DFT results

[DFT-PBEsol] Mg5In6Al [Immm], (001) surface, 13.6 Å film: density of electronic states g(E) within roughly 0.2 eV on either side of the Fermi level = 0.422 states/eV per atom